Computed values

Compound & Symmetry & Case & Method & Result \\
\hline
Sr$_{3}$Nb$_{2}$O$_{8}$ & R$\bar{3}$m & gap: G0W0, wavelength: 589, thickness: 500 & r²SCAN with independent particles and G0W0's gap, at 589 nm & real part of the refractive index at 589 nm (provided the direct gap exceeds the photon energy) 1.88; birefringence at 589 nm (if below the direct band gap) 0.025 \\
V$_{3}$GeC & Cmcm & - & DFT (r2SCAN) & calculated density 6.63 g/cm^3; ΔE vs. competing phases -3 meV/atom; E$_{coh}$ 5.64 eV atom⁻¹; density of states at the Fermi level 0.55 per eV per atom \\
Lu$_{2}$Te$_{3}$ & Fddd & - & DFT (r2SCAN) & bulk modulus K 36 GPa \\
ThNI & R$\bar{3}$m & - & hybrid DFT (HSE06) & calculated min. direct gap 2.88 eV \\